Within r²SCAN, CaLaPTe (R3m) is found to have a powder SHG coefficient of 11.1 pm/V, a d_max for E(2ω) ∥ E(ω) of 23.1 pm/V and a Miller's rule coefficient Δ of 0.028 pm/V.
Within r2SCAN+rVV10, LuHCl (R-3m) is found to have a volume of 17 Å3/atom.
CaTi2SnO6 (Amm2) was studied in r²SCAN, where its max. EO coefficient r_ij equals 11.9 pm/V, its maximum n³r equals 133 pm/V and its largest electro-optic n³r normalised to the permittivity along the field equals 7.43 pm/V.
Conduction electrons in SrGaSbO (P63mc) was studied in r2SCAN+SOC, where its peak thermoelectric power factor per relaxation time at 300 K equals 23 ×10¹⁰ W/(m K² s), its peak thermoelectric power factor per relaxation time at 600 K equals 65 ×10¹⁰ W/(m K² s) and its peak thermoelectric power factor per relaxation time at 900 K equals 110 ×10¹⁰ W/(m K² s).
Within r²SCAN, lead zirconate (PbZrO3) (P4mm) is found to have a powder SHG coefficient of 6.06 pm/V, a d_max for E(2ω) ∥ E(ω) of 7.17 pm/V and a Miller's rule coefficient Δ of 0.065 pm/V.
NiCrF6 (R-3) (at 600 K) was studied in r2SCAN+U, where its phonon frequency below which 50% of the heat is carried for a grain size of 100 nm equals 79 cm⁻¹ and its phonon frequency below which 90% of the heat is carried for a grain size of 100 nm equals 233 cm⁻¹.
luzonite-type In0.75Ga0.25As (P-43m) was studied in r2SCAN+SOC (remark: The undoped crystal's own electrons and holes change the coefficient by 10 μV/K or more up to 10¹⁸ per cm³ at 300 K, up to 10¹⁹ at 600 K and up to 10¹⁹ at 900 K, and the second set's often at heavier doping and lower temperature too. Those values, of which some even have their sign reversed, hang on the gap, and on giving electrons and holes the same relaxation time. r2SCAN usually makes a gap too narrow. HSE06 gives these bands a gap of 0.48 eV), where its intrinsic Seebeck coefficient at 300 K equals -241 μV K⁻¹, its intrinsic Seebeck coefficient at 600 K equals -130 μV K⁻¹ and its intrinsic Seebeck coefficient at 900 K equals -99 μV K⁻¹.
Within HSE06+SOC, electrons in AgBS2 (I-42d) is found to have a peak thermoelectric power factor per relaxation time at 300 K of 2.5 ×10¹⁰ W/(m K² s), a peak thermoelectric power factor per relaxation time at 600 K of 7.9 ×10¹⁰ W/(m K² s) and a peak thermoelectric power factor per relaxation time at 900 K of 21 ×10¹⁰ W/(m K² s).